Simulation summary

| Crystal | Symmetry | Case | Theory | Remark | Result |
|---|---|---|---|---|---|
| ScCu2GaO4 | P-3m1 | +3% biaxial strain in the (0001) plane, other dimensions held | GGA-PBE | - | average nearest-neighbor distance ⟨d_NN⟩ 1.928 Å; smallest first-neighbour distance of gallium 2.101 Å; maximum first-shell bond length around gallium 2.101 Å |
| AgGa2S4 | I4/mmm | - | PBE+D3 | doubtful: it includes the strain energy of another functional's geometry | E_f 0.0 eV per atom |
| Zr4TaNbMo2N8 | Fmm2 | +3% biaxial strain in the (001) plane | GGA-PBE | - | density of states N(E) averaged over approximately E_F ± 0.4 eV 0.357 states/eV per atom |
| Zr2CoAuIn | Cmmm | - | MACE-MPA-0 (machine-learned potential) | - | bulk modulus 104 GPa |